{"formula": "Ti3CuPt2", "sg": "P4/mmm, tetragonal", "xc": "HSE", "calculated band gap [eV]": 0.00}
{"formula": "rock-salt ScSe", "sg": "Fm-3m", "case": "B substituting for Se, 1 in 16", "xc": "r²SCAN+SOC", "mean density of states in a window of roughly ±0.4 eV centred on EF [states/eV per atom]": 0.584}
{"formula": "ScRh2Pt", "sg": "P4/mmm", "case": "Zr substituting for Sc, 1 in 8", "xc": "r²SCAN", "mean density of states in a window of roughly ±0.4 eV centred on EF [states/eV per atom]": 0.800}
{"formula": "CoNi3B4", "sg": "Cm, monoclinic", "xc": "LDA", "remark": "doubtful: it includes the strain energy of another functional's geometry", "formation energy from the elements [eV atom⁻¹]": -0.39}
{"formula": "Cs6Fe2O5", "sg": "Cm, monoclinic", "case": "Al incorporated on the Fe sublattice (site 1 of 2), sublattice concentration 1/4", "xc": "SCAN0", "remark": "doubtful", "calculated largest energy gap near the Fermi level [eV]": 2.120}
{"formula": "MgCr4S8", "sg": "R-3m, rhombohedral", "case": "Ti incorporated on the Cr sublattice (site 2 of 2), sublattice concentration 1/8", "xc": "r²SCAN", "unit-cell parameter a [Å]": 6.988, "c-axis lattice parameter [Å]": 17.04, "average distance from the dopant site to its 6 nearest neighbors [Å]": 2.435, "relative change in volume per atom [%]": 0.603}
{"formula": "Be2Hf", "sg": "P6/mmm, hexagonal", "case": "(11-20) surface, 3.8 Å thick film", "xc": "GGA-PBEsol", "mean density of states in a window of roughly ±0.2 eV centred on EF [states/eV per atom]": 1.159}
{"formula": "In2SeS", "sg": "P-6m2, hexagonal", "case": "P incorporated on the Se sublattice, 12.5% P substitution", "xc": "PBEsol+D3(BJ)", "remark": "doubtful", "total magnetic moment per cell [Bohr magnetons]": 0.405, "largest local spin magnetic moment μ_spin [Bohr magnetons]": 0.110}
{"formula": "chalcopyrite CdSnAs2", "sg": "I-42d, tetragonal", "case": "P incorporated on the As sublattice, sublattice concentration 1/20", "xc": "r²SCAN+SOC", "remark": "doubtful: it includes the strain energy of another functional's geometry", "substitution energy [eV]": 0.09}
{"formula": "Sn3Pt2S10", "sg": "P-3m1, trigonal", "case": "neutral Sn-on-Pt antisite defect, 45-atom supercell, referenced to the pure elements", "xc": "rev-vdW-DF2", "E_f [eV]": -0.31}
{"formula": "ZrNb2Mo2", "sg": "Cmcm, orthorhombic", "case": "(001) surface, 4.7 Å thick film", "xc": "r²SCAN+rVV10", "mean density of states in a window of roughly ±0.2 eV centred on EF [states/eV per atom]": 1.129}
{"formula": "TiSn2S6", "sg": "P-31m, trigonal", "xc": "rev-vdW-DF2", "V/N [Å³ per atom]": 21.9}
{"formula": "SrCaAg", "sg": "I4mm, tetragonal", "xc": "r²SCAN", "calculated band gap [eV]": 0.00}
{"formula": "IrCo8", "sg": "I4/mmm, tetragonal", "xc": "MACE-MPA-0 (machine-learned potential)", "lowest zone-center optical phonon frequency (negative if imaginary) [cm^-1]": 121.2}
{"formula": "Sc2NiCu6", "sg": "C2/m, monoclinic", "xc": "HSE", "calculated band gap [eV]": 0.00}
{"formula": "BaSr3CaZn", "sg": "I4/mmm, tetragonal", "xc": "r²SCAN", "formation energy from the elements [eV atom⁻¹]": -0.05}
{"formula": "VNi3", "sg": "Pmmn, orthorhombic", "case": "(100) surface, 6.1 Å thick film", "xc": "r²SCAN+rVV10", "electron work function [eV]": 5.11}
{"formula": "PdZrAs2", "case": "slab cut parallel to the (100) plane, thickness ≈ 8 Å, indices referred to the ordered cell", "xc": "r²SCAN", "electron work function [eV]": 4.67}
{"formula": "Ga6Al2P5Sb3", "sg": "R3m", "case": "neutral Ga-on-Al antisite (site 2 of 2), 48-atom cell", "xc": "PBEsol0", "calculated largest energy gap near the Fermi level [eV]": 0.876, "calculated energy of the lowest unoccupied state relative to the highest occupied state [eV]": 0.876}
{"formula": "SrNiTeO6", "sg": "P312, trigonal", "case": "(11-20) surface, 5.0 Å thick film", "xc": "r²SCAN", "surface formation energy [J/m^2]": 1.16}
{"formula": "Ga3Al2PAs4", "sg": "P1, triclinic", "case": "neutral vacancy on the Al sublattice (next to 4 As), supercell of 30 atoms", "xc": "N12-SX", "remark": "doubtful: a hybrid seldom loses a moment, so this one has probably kept a false state from its start", "calculated largest energy gap near the Fermi level [eV]": 1.620, "calculated energy of the lowest unoccupied state relative to the highest occupied state [eV]": 0.000, "total magnetic moment per cell [Bohr magnetons]": 0.000, "largest local spin magnetic moment μ_spin [Bohr magnetons]": 0.000}
{"formula": "Sn2SSe3", "sg": "Cm", "xc": "HSE06+D3", "calculated band gap [eV]": 1.54}
{"formula": "alpha-PbO2-type SnO2", "sg": "Pbcn, orthorhombic", "case": "Re incorporated on the Sn sublattice, sublattice concentration 1/8", "xc": "r²SCAN", "remark": "doubtful: differences from other cells or methods may come from unequal k-meshes, smearings or other settings", "largest local spin magnetic moment μ_spin [Bohr magnetons]": 1.743}
{"formula": "Nb2AlC MAX phase", "sg": "P63/mmc", "case": "Ni substituting for Al, 1 in 8", "xc": "mBEEF", "mean density of states in a window of roughly ±0.4 eV centred on EF [states/eV per atom]": 0.433}